Computed values

Fe7Ge3 (space group C2/m); r2SCAN; states at the Fermi level per eV per atom of its element (Fe 3d) 0.54; states at the Fermi level per eV per atom of its element (Ge 4s) 0.049; states at the Fermi level per eV per atom of its element (Ge 4p) 0.26
Ca3In3Ga (space group No. 12); r2SCAN (remark: metallic, and in good metals electrons carry most of the heat); bulk over shear modulus 1.89; longitudinal sound speed 3.91 km/s; transverse sound speed 2.18 km/s; mean sound speed 2.43 km/s; Debye temperature 238 K; minimum lattice thermal conductivity 0.50 W/(m K)
C2H8I2N4S2 (space group C2/c); r²SCAN+rVV10 shifted to the HSE06 gap; refractive index at 589 nm (at 28° from a) 1.79; refractive index at 589 nm (along b) 2.22; refractive index at 589 nm (at 52° from c) 2.44
Ti2RhGa3 (space group P63/mmc); r2SCAN; volume 15.3 Å³ per atom